Computed values

r²SCAN with HSE06 band edges predicts that a Br atom occupying a Se lattice site (Br(Se)) in cubic ordered ZnSe0.25S0.75 in P-43m, #215 (alloy with ordered site occupancies, growth conditions best suited to forming the defect, μ_Br − μ_Br(elemental) = -1.57 eV, μ_Se − μ_Se(elemental) = -1.7 eV) (remark: not checked against measurements) has a formation energy at the VBM for charge state +1 of -1.32 eV, a formation energy at the VBM for charge state -1 of 4.97 eV and a formation energy ΔEf with the Fermi level at the center of the bandgap of 0.19 eV. r²SCAN gives Rh interstitial migration in hexagonal NbSi2 (niobium disilicide) in P6_222, #180 a Bader charge of Rh in the lowest-energy configuration of -2.44 e, a Rh magnetic moment in the lowest-energy configuration of 0 μ_B, a relaxation volume in the lowest-energy state of 20.8 Å^3, a minimum Rh-Si distance in the ground state of 2.20 angstrom and a minimum Rh-Nb distance in the ground state of 2.74 angstrom. r²SCAN on r²SCAN+rVV10 geometries predicts that an O atom (bonded to C and Hf) of intact adsorbed Hf(OiPr)4 on clean Ru(0001) (at a coverage of 0.63/nm²) has a net Bader charge of the oxygen atom in the ground state of -1.22 e, a Q_Bader of O (final state, incl. core-hole charge) of -0.72 e and an extra electrons in the adsorbate's Bader volumes with the core hole relative to the ground state (overestimate of charge transfer) of 0.60. optB88-vdW on rev-vdW-DF2 geometries predicts that an ordered monolayer of the sulfonic acid C8H18O3S (R-SO3H → RSO3* + ½ H2, R = octyl) on clean Ir(111) (coverage 5.24 molecules nm⁻², 1 per surface cell) (remark: this kind of calculation missed its lab check; such changes were mostly too negative; noisy by about 0.05 eV) has a work function change upon coating of -3.51 eV. binary-encounter-Bethe (BEB) theory on G0W0 levels//ωB97X-D3(BJ) gives gaseous Zn(SH) (name: (sulfanyl)zinc) (remark: not checked against measurements) an incident electron energy at maximum ionization cross section of 64 eV. r²SCAN gives Mo interstitial migration in orthorhombic IrSi (iridium monosilicide) in Pnma, #62 (c > a > b) a Bader charge of Mo in the lowest-energy configuration of 0.36 e, a Mo magnetic moment in the lowest-energy configuration of 0 μ_B, a relaxation volume in the lowest-energy state of 23.1 Å^3, a minimum Mo-Si distance in the ground state of 2.32 angstrom and a minimum Mo-Ir distance in the ground state of 2.48 angstrom. LAK on r²SCAN geometries gives an In atom (bonded to 5 O; to 6 O without the defect; 2.56 Å from the defect) at an O vacancy with one H 2.7 Å away (charge -1; as H on metal; the missing O was bonded to 4 In; the metals nearest to the vacant site are In at 1.9 Å, In at 2.3 Å, In at 2.6 Å, In at 2.7 Å and In at 2.8 Å) in amorphous In-Ga-Zn oxide (In:Ga:Zn = 3:1:1) (remark: such values missed their lab check, which had only other elements; a learned potential made the glass; it may ionize in a larger cell; metals trap two of the electrons, and in HSE06 such forms are almost never as stable as charge +1) a ¹¹⁵In nuclear quadrupole coupling constant (C_Q) of -270 MHz. transition-state theory on HSE06-D3(BJ)//r²SCAN+rVV10 with a CCSD(T) cluster correction predicts that the etch step (*C)3CH + H2O(g) → (*C)2CH(OH) + *CH (H2O breaking the C-C back bond) on H-terminated diamond(111) with a single H on every uppermost C atom (lateral cell size: 0.88 nm²) (remark: r2SCAN+rVV10 missed its lab check on barriers) has a decadic logarithm of the barrier-crossing frequency per vacant site in s⁻¹ from the gas at 1 Torr and 25 °C of -110.3, a decadic logarithm of the barrier-crossing frequency per vacant site in s⁻¹ from the gas at 1 Torr and 250 °C of -61.7, a decadic logarithm of the barrier-crossing frequency per vacant site in s⁻¹ from the gas at 1 Torr and 600 °C of -35.7 and a base-10 logarithm of the first-order rate constant in s⁻¹ for reaction of the adsorbed reactant at 25 °C of -104.6.